First-principles data

formula & system & method & remark & result \\
\hline
AlN (wurtzite), Sc content 25% of cation sites & (0001) growth plane, -2% biaxial strain, one quasi-random Al$_{36}$Sc$_{12}$N$_{48}$ simulation cell, free of domain walls & GGA-PBEsol & not checked against measurements & piezoelectric modulus d$_{33}$,f of a laterally clamped film along the surface normal 6.19 pm/V \\
(111)-oriented polar orthorhombic Hf$_{0.5}$Zr$_{0.5}$O$_2$ (space group Pca2_1) between short-circuited (0001)-oriented ruthenium electrodes & 6 cation planes thick, ordered alloy, hcp Ru strained to fit the film, abrupt single-domain model, polarization counted from cubic fluorite, with 1/4 O added for each outermost cation at its top interface, polarized toward the top interface, at the interface that the polarization points away from & r2SCAN+rVV10 & not checked against measurements & areal density of O(film)–Ru(electrode) contacts 11.0 per nm²; shortest contact distance between film O and electrode Ru atoms 1.98 angstrom; average O(film)–Ru(electrode) contact distance 2.18 angstrom; areal density of Zr(film)–Ru(electrode) contacts 17.7 per nm²; shortest contact distance between film Zr and electrode Ru atoms 2.96 angstrom; average Zr(film)–Ru(electrode) contact distance 3.45 angstrom \\
SiO$_2$(101) (α-cristobalite, 4.9 NH$_2$/nm²) & band of the N-H stretch of NH bonded to Hf and Si (one mode per cell) at the reacting site after the step N-H* + HfCl4 → N-HfCl3* + HCl, 1.6 nm² supercell & HSE06-D3(BJ) & such values missed their lab check in r2SCAN+rVV10; one of several forms of this termination; the product may have lower forms & harmonic normal-mode frequency 3447 cm-1 \\
non-crystalline Si$_3$N$_4$ with areal densities of 4.3 fluorine atoms/nm² and 4.3 NH groups/nm² & etch step (*N)2SiF2 + FNO(g) → (*N)SiF3 + *N(NO) (FNO breaking the Si-N back bond; once the site has reacted with 1 HF), 1.16 nm² slab cell, reaction at the Si with starting bonds of 1.58 and 1.58 Å to F and 1.72 and 1.74 Å to N, of which the 1.72 Å one is cleaved & rev-vdW-DF2//r2SCAN+rVV10 & not checked against measurements; one patch of a glass that a learned potential made; one site of one small amorphous model; the surface is metastable, as it has a lower form & adsorption energy E$_{ads}$ before reaction (negative = exothermic) -0.41 eV; ΔE$_{rxn}$ (separated reactants → product, best site found) -1.40 eV \\